First-principles data

Q: What does r2SCAN shifted to the HSE06 gap + spin-orbit coupling give for trigonal ordered RbYTe1.5Se0.5 in P3m1, No. 156?
A: The refractive index in the long-wavelength limit is 2.42, the optical dielectric constant is 5.86, the n at 589 nm is 2.70, the Δn (long-wavelength limit) is 0.126, the birefringence (λ = 589 nm) is 0.240 and the photon energy at which the direct absorption coefficient reaches 1 μm⁻¹ is 2.63 eV.

Q: What does r2SCAN give for orthorhombic AlRh3Mg2 in Cmmm, No. 65?
A: The stiffness coefficient c11 is 269 GPa, the stiffness coefficient c12 is 82.7 GPa, the stiffness coefficient c13 is 97.8 GPa, the stiffness coefficient c22 is 267 GPa, the stiffness coefficient c23 is 104 GPa and the stiffness coefficient c33 is 260 GPa.

Task: estimate the HSE06 result for monoclinic SnNiRbS3 in P2_1/m, No. 11.
Answer: maximum absolute site-projected moment within Ni spheres 1.06 μB and maximum absolute site-projected moment within S spheres 0.11 μB

Q: What does r2SCAN give for tetragonal VNbGe2Sb2 in P4mm, No. 99 (remark: metallic, and in good metals electrons carry most of the heat)?
A: The B/G is 1.35, the compressional wave velocity is 5.61 km s⁻¹, the transverse sound velocity is 3.42 km s⁻¹, the average acoustic velocity is 3.78 km s⁻¹, the Debye temperature θ_D is 428 K and the amorphous limit of the lattice thermal conductivity is 1.0 W/m-K.

Task: estimate the r2SCAN+rVV10 result for monoclinic BiCs in P2_1/c, No. 14.
Answer: m_e* along b 0.24 m_0, electron effective mass along a direction 8° from [001] 0.93 m_0 and electron effective mass at 8° from the normal to the bc plane 3.5 m_0

Q: What does r2SCAN give for monoclinic BiGaPd6Ba2 in C2/m, No. 12?
A: The d_NN(Pd–Ga) is 2.51 Å, the d_NN(Pd–Bi) is 2.71 Å and the d_NN(Ba–Pd) is 3.26 Å.

Task: estimate the r2SCAN result for monoclinic GdTlP4O12 in C2/c, No. 15.
Answer: electron occupation of the 4f subshell per gadolinium atom 7.0, centroid of the occupied Gd 4f PDOS (E_VBM = 0) -2.13 eV, electron occupation of the 3p subshell per phosphorus atom 1.1, centroid of the occupied P 3p PDOS (E_VBM = 0) -5.86 eV, electron occupation of the 2p subshell per oxygen atom 5.0 and centroid of the occupied O 2p PDOS (E_VBM = 0) -2.95 eV

Task: estimate the r2SCAN result for orthorhombic AlZn3Ca3 in Cmcm, No. 63.
Answer: aluminum electric field gradient (V_zz) 1.35 ×10²¹ V/m², EFG asymmetry (Al) 0.64, unsigned quadrupole coupling constant (QCC) of Al 4.79 MHz and highest nuclear quadrupole resonance frequency of aluminum 1.34 MHz

Task: estimate the r2SCAN result for Pd2IrO6 in Pnnm.
Answer: electronic density of states at the Fermi level N(E_F) 0.20 per eV per atom

Task: estimate the r2SCAN+rVV10 result for hexagonal Pd2LaSrSb2 in P6_3/mmc, No. 194.
Answer: ρ × λ (worst axis) 866 ×10⁻¹⁶ Ω m²

Task: estimate the r2SCAN result for In8GaBi2 in C2/m.
Answer: interband part of Im ε(ω) at a photon energy of 3 eV 9.6 and interband part of Im ε(ω) at a photon energy of 5 eV 2.1

Task: estimate the r2SCAN+rVV10 result for triclinic C9H4OF4 in P1, No. 1.
Answer: d_NN(C–H) 1.07 Å, smallest carbon–carbon separation d_min 1.20 Å, d_NN(C–F) 1.33 Å and d_NN(C–O) 1.35 Å